formula; symmetry; functional; calculated band gap Eg [eV]
TiNbO₄; Cm; HSE; 0.80